| crystal | case | theory | remark | result |
|---|---|---|---|---|
| amorphous InGaZnO4 cooled from the melt at 3 K/ps | Ga atom (bonded to 4 O; 3.91 Å from the defect) at an O vacancy holding two H (charge +2; as one H on metal and a hydroxyl; the missing O was bonded to 2 In and 1 Ga; nearest metals Ga at 1.9 Å, In at 2.0 Å, In at 2.3 Å, Ga at 3.3 Å and Zn at 3.6 Å) | r2SCAN | not checked against measurements; a learned potential made the glass; without the cell's charged background, about 0.2 eV higher per unit of positive charge; with the core hole its sign may differ | initial-state chemical shift of the Ga 1s binding energy from its mean in the defect-free film -0.02 eV; defect-induced initial-state shift in the Ga 1s binding energy of the same atom 0.05 eV |
| I(ads) on Si-precovered, Si-terminated C54-TiSi2(111) (17.6 Si adatoms per nm²) | 1.36 nm² cell | r2SCAN+rVV10//rev-vdW-DF2 | the same calculation in rev-vdW-DF2 missed its lab check on clean surfaces; the surface itself rearranges; the layer rearranges into a lower form than its reference; the layer has a lower arrangement that the search missed; the search may have missed a lower arrangement of the layer | adsorption energy E_ads (negative = bound) -2.92 eV; adsorption energy relative to that on the clean surface (positive = destabilized) -0.47 eV |
| sixth intermediate in the aqueous cleavage of the Si-N bond of Si(NH2)2(OH)-NHSiH3 (a cluster model of silicon nitride) by water (helped by acetic acid) | 3 further explicit waters, etchant at 1 mol/L, associative path; at this point: adduct | ωB97M-V/SMD//B3LYP-D4 | - | Wiberg bond index of the Si–N bond to the leaving group 0.43; net atomic charge of the silicon centre from intrinsic atomic orbitals 1.76 e; intrinsic atomic orbital (IAO) charge of the departing nitrogen -0.93 e |
| amorphous Al2O3 surface bearing 7.2 OH groups per nm² | reaction HfI4 → HfI3* + I*, 1.11 nm² cell, gas at 10 Pa | transition-state theory on r2SCAN+rVV10 | this method missed its lab check on sticking probabilities; includes a surface proton's move; one patch of a glass that a learned potential made; other bonds change too; the slab has a lower form | log10(A / s⁻¹) for the reaction from the adsorbed state at 250 °C 12.7; log10 of the first-order rate constant for reaction of the adsorbed species, in s⁻¹, at 250 °C 10.0 |